| Formula | Case | Theory | Remark | Result |
|---|---|---|---|---|
| the reaction CH3OH* → CH2OH* + H* on Mo(110) precovered with 7.1 F per nm² | 1.12 nm² cell | harmonic transition-state theory on r2SCAN+rVV10//rev-vdW-DF2 | the same calculation in rev-vdW-DF2 missed its lab check on clean surfaces' barriers; the layer rearranges into a higher form than its reference, and a lower one may exist; the barrier may be too high, as the path starts above the reactants' lowest state | log10 of the backward rate constant in s⁻¹ (300 °C, per site at unit coverages) 3.8 |
| the reaction O2* → 2 O* on Ru(0001) precovered with 1.9 (Cp) per nm² | 1.59 nm² cell | harmonic transition-state theory on r2SCAN+rVV10//rev-vdW-DF2 | the same calculation in rev-vdW-DF2 missed its lab check on clean surfaces' barriers; the saddle is mainly another motion than the bond's breaking | log10 of the backward rate constant in s⁻¹ (300 °C, per site at unit coverages) -22.4 |
| F loss from SiClF3* to give SiClF2* and F* on Si-terminated C49-TiSi2(021) (a axis shortest, b axis longest) | - | harmonic transition-state theory on RPBE//rev-vdW-DF2 | DFT didn't follow the whole path | log10 of the backward rate constant in s⁻¹ (300 °C, per site at unit coverages) 3.9; log10 of the reaction probability per collision from the gas (300 °C) -12.6 |
| reaction SiI* + H* → HI* + Si* on Si-terminated tetragonal MoSi2(112) precovered with 7.3 Si per nm² | slab cell with a surface area of 1.24 nm² | harmonic transition-state theory on RPBE//rev-vdW-DF2 | an adsorbed state may be short-lived; the surface itself rearranges; the layer rearranges into a lower form than its reference; the search may have missed a lower arrangement of the layer; only an estimate, as no saddle converged | log10 of the backward rate constant in s⁻¹ (300 °C, per site at unit coverages) -0.5 |